First-principles data

Ge5Si9 (R3m) (uniaxial [0001] strain of +1.5%) was studied in revTPSS, where its calculated Eg (direct) equals 0.934 eV.